compound & system & functional & remark & energy relative to the bulk rutile (P42/mnm) phase without strain [meV per cation] & energy of the equally strained crystal that it was cut from relative to the bulk rutile (P42/mnm) phase without strain [meV per cation] \\
\hline
a free-standing (101) film of 6 cation layers cut from rutile (P42/mnm) TiO2 & at +2% biaxial strain, bare & HSE06 on r²SCAN+rVV10 geometries & not checked against measurements; these methods wrongly put other TiO2 phases below rutile & 317.1 & 33.6 \\